DFT-PBE run on CoRu2Ni [P-6m2], on the lattice of MoRu2Ni finished: net magnetic moment μ = 0.2 μ_B/atom
DFT (r2SCAN) run on orthorhombic Ti₂IrNiSi₂ [Pmn2₁, No. 31], +3% biaxial strain in the (100) plane finished: longest Ir bond length in the first coordination shell = 2.440 Å, out-of-plane strain ε⊥ for the (100) orientation = -3.162 %